First-principles data

compound & case & method & remark & decimal log of the ratio of uptake rates on TiSi$_2$(001) and on SiO$_2$ at 250 °C & decimal log of the ratio of uptake rates on TiSi$_2$(001) and on SiO$_2$ at 400 °C & decimal log of the ratio of uptake rates on TiSi$_2$(001) and on SiO$_2$ at 550 °C \\
\hline
bare C54-TiSi2(001) versus amorphous SiO2 with 4.1 OH per nm² & initial uptake of MoCl5 after the inhibitor acetylacetone (enol) (100 Pa; a layer with a one-molecule gap in each cell wherever it stays), precursor at 10 Pa & transition-state theory on optB88-vdW//r2SCAN+rVV10 (no better than guessing on published processes) & r2SCAN+rVV10 missed its lab check on sticking probabilities; first steps on ideal surfaces, not a film's selectivity; one patch of a glass that a learned potential made; the slab has a lower form; this approach missed its lab check on selectivity; uptake on SiO2 may be too low; uptake on TiSi2(001) may be too high & 0.0 & 0.4 & 1.0 \\